When Sb substituting for Se in W2S3Se (space group P-3m1) (1 in 6) is calculated with LDA (remark: doubtful), the cell spin magnetic moment is 0.015 Bohr magnetons and the largest local magnetic moment (spin contribution) is 0.004 Bohr magnetons.

We ran PBE on lead substituting for indium in InSc3O6 (space group R3) (on 1 of 4 sublattice sites) and found that its cell spin magnetic moment is 1 Bohr magnetons and its largest local magnetic moment (spin contribution) is 0.214 Bohr magnetons.

We ran LDA on a neutral H interstitial in Pb2ZrTiO6 (space group Pm) (30-atom cell) (remark: doubtful) and found that its cell spin magnetic moment is 0.000 Bohr magnetons and its largest local magnetic moment (spin contribution) is 0.000 Bohr magnetons.

We ran PBEsol on Nb substituting for Ti in TiO2 (space group P3121) (1 in 9) (remark: doubtful: the moment doesn't fit the electron count, so bands are partly filled on this k-mesh) and found that its cell spin magnetic moment is 0.792 Bohr magnetons and its largest local magnetic moment (spin contribution) is 0.149 Bohr magnetons.

When cobalt substituting for lithium in LiNO3 (space group R-3c) (on 1 of 8 sublattice sites) is calculated with LAK, the cell spin magnetic moment is 2 Bohr magnetons and the largest local magnetic moment (spin contribution) is 2.293 Bohr magnetons.

We ran PBE on neutral interstitial strontium in rock salt SrO (32-atom supercell) (remark: doubtful) and found that its cell spin magnetic moment is 0.448 Bohr magnetons and its largest local magnetic moment (spin contribution) is 0.018 Bohr magnetons.

When a neutral magnesium vacancy defect (site 2 of 2) in Mg3CdF8 (space group P2/m) (24-atom supercell) is calculated with PBE+D3(BJ), the cell spin magnetic moment is 2 Bohr magnetons and the largest local magnetic moment (spin contribution) is 0.354 Bohr magnetons.

When hafnium substituting for niobium in TaNbO5 (space group Immm) (on 1 of 4 sublattice sites) is calculated with PBE (remark: doubtful), the cell spin magnetic moment is 0.374 Bohr magnetons and the largest local magnetic moment (spin contribution) is 0.041 Bohr magnetons.

We ran MS2 on carbon substituting for nitrogen (site 4 of 4) in Ge2SiN4 (space group R3m) (12.5% C substitution) (remark: doubtful) and found that its cell spin magnetic moment is 1 Bohr magnetons and its largest local magnetic moment (spin contribution) is 0.289 Bohr magnetons.

We ran PBE on a neutral Al-on-As antisite (next to 1 Al and 3 Ga) in Ga4AlAs5 (space group I-4) (30-atom cell) (remark: doubtful) and found that its cell spin magnetic moment is 0.286 Bohr magnetons and its largest local magnetic moment (spin contribution) is 0.023 Bohr magnetons.

We ran r2SCAN+D3(BJ) on a neutral bromine vacancy defect in SiS2-type BeBr2 (30-atom supercell) and found that its cell spin magnetic moment is 1 Bohr magnetons and its largest local magnetic moment (spin contribution) is 0.167 Bohr magnetons.

When indium substituting for molybdenum (next to 6 Te) in WMoS2Te2 (space group P3m1) (16.7% In substitution) is calculated with PBE+D3(BJ) (remark: doubtful), the cell spin magnetic moment is 0.354 Bohr magnetons and the largest local magnetic moment (spin contribution) is 0.075 Bohr magnetons.

When aluminum substituting for germanium (site 3 of 3) in Ge3Si3N8 (space group Pm) (16.7% Al substitution) is calculated with r2SCAN (remark: doubtful: the moment doesn't fit the electron count, so bands are partly filled on this k-mesh), the cell spin magnetic moment is 0.768 Bohr magnetons and the largest local magnetic moment (spin contribution) is 0.115 Bohr magnetons.

We ran r2SCAN on a neutral Cd vacancy in Cd2ZnS3 (space group Imm2) (30-atom cell) (remark: doubtful: the moment doesn't fit the electron count, so bands are partly filled on this k-mesh) and found that its cell spin magnetic moment is 1.799 Bohr magnetons and its largest local magnetic moment (spin contribution) is 0.228 Bohr magnetons.

We ran PBEsol on a neutral hafnium vacancy defect in HfSiC2 (space group R3m) (28-atom supercell) and found that its cell spin magnetic moment is 2 Bohr magnetons and its largest local magnetic moment (spin contribution) is 0.230 Bohr magnetons.

When a neutral lead vacancy defect (site 2 of 4) in SnPb4S3Te2 (space group Cm) (30-atom supercell) is calculated with rev-vdW-DF2, the cell spin magnetic moment is 0.003 Bohr magnetons and the largest local magnetic moment (spin contribution) is 0.000 Bohr magnetons.

We ran PBEsol+U on Mg substituting for Mn in ilmenite-type MnNiO3 (space group R-3) (12.5% Mg) (remark: not the ground state) and found that its cell spin magnetic moment is 35 Bohr magnetons and its largest local magnetic moment (spin contribution) is 3.180 Bohr magnetons.

We ran LDA on tin substituting for aluminum in LaScAl2O6 (space group Imm2) (on 1 of 8 sublattice sites) (remark: doubtful) and found that its cell spin magnetic moment is 0.000 Bohr magnetons and its largest local magnetic moment (spin contribution) is 0.000 Bohr magnetons.

When zinc substituting for boron in calcite-type AlBO3 (on 1 of 8 sublattice sites) is calculated with PBEsol, the cell spin magnetic moment is 1 Bohr magnetons and the largest local magnetic moment (spin contribution) is 0.171 Bohr magnetons.

When neutral antisite zinc on the silicon sublattice in Zn2SiO4-II (28-atom supercell) is calculated with PBE, the cell spin magnetic moment is 2 Bohr magnetons and the largest local magnetic moment (spin contribution) is 0.283 Bohr magnetons.

When tin substituting for antimony in a sheet of Sb2Se3 (on 1 of 14 sublattice sites) is calculated with PBE (remark: doubtful), the cell spin magnetic moment is 0.953 Bohr magnetons.

When a neutral fluorine vacancy defect in fluorite-type SrF2 (24-atom supercell) is calculated with optB86b-vdW, the cell spin magnetic moment is 1 Bohr magnetons and the largest local magnetic moment (spin contribution) is 0.037 Bohr magnetons.

We ran r2SCAN on hafnium substituting for aluminum in Ba2AlTaO6 (space group Fm-3m) (on 1 of 4 sublattice sites) (remark: doubtful) and found that its cell spin magnetic moment is 0.333 Bohr magnetons and its largest local magnetic moment (spin contribution) is 0.065 Bohr magnetons.

We ran PBE on aluminum substituting for tin in HfSn2SiO8 (space group C2/m) (on 1 of 6 sublattice sites) (remark: doubtful) and found that its cell spin magnetic moment is 0.225 Bohr magnetons and its largest local magnetic moment (spin contribution) is 0.039 Bohr magnetons.

We ran PBE+D3(BJ) on Sb substituting for Sn in ZrSnS2Se2 (space group P3m1) (1 in 4) (remark: doubtful) and found that its cell spin magnetic moment is 0.484 Bohr magnetons and its largest local magnetic moment (spin contribution) is 0.062 Bohr magnetons.

We ran r2SCAN on a neutral aluminum vacancy defect in ScInAlN3 (space group P3m1) (24-atom supercell) (remark: doubtful: the moment doesn't fit the electron count, so bands are partly filled on this k-mesh) and found that its cell spin magnetic moment is 2.417 Bohr magnetons and its largest local magnetic moment (spin contribution) is 0.413 Bohr magnetons.

We ran PBE+D3(BJ) on a neutral lithium vacancy defect (6-fold site) in Li3As (space group P6/mmm) (32-atom supercell) (remark: doubtful: the moment doesn't fit the electron count, so bands are partly filled on this k-mesh) and found that its cell spin magnetic moment is 0.528 Bohr magnetons and its largest local magnetic moment (spin contribution) is 0.051 Bohr magnetons.

We ran HSE06 on P substituting for Se (3-fold site) in Nb4VSe8 (space group P63/mmc) (1 in 16) and found that its cell spin magnetic moment is 3.729 Bohr magnetons and its largest local magnetic moment (spin contribution) is 1.951 Bohr magnetons.

When a neutral C vacancy in K2PdC2 (space group P-3m1) (30-atom cell) is calculated with PBEsol, the cell spin magnetic moment is 2 Bohr magnetons and the largest local magnetic moment (spin contribution) is 1.296 Bohr magnetons.

We ran PBEsol on gallium substituting for silicon in α-quartz SiO2 (on 1 of 9 sublattice sites) and found that its cell spin magnetic moment is 1 Bohr magnetons and its largest local magnetic moment (spin contribution) is 0.146 Bohr magnetons.

We ran revTPSS on boron substituting for carbon (site 3 of 5) in PbSi4C5 (space group R3m) (on 1 of 15 sublattice sites) (remark: doubtful) and found that its cell spin magnetic moment is 0.026 Bohr magnetons and its largest local magnetic moment (spin contribution) is 0.005 Bohr magnetons.

We ran PBEsol on a neutral oxygen vacancy defect (next to 1 Ti) in Ba2TiSnO6 (space group Amm2) (30-atom supercell) (remark: doubtful: the moment doesn't fit the electron count, so bands are partly filled on this k-mesh) and found that its cell spin magnetic moment is 0.919 Bohr magnetons and its largest local magnetic moment (spin contribution) is 0.146 Bohr magnetons.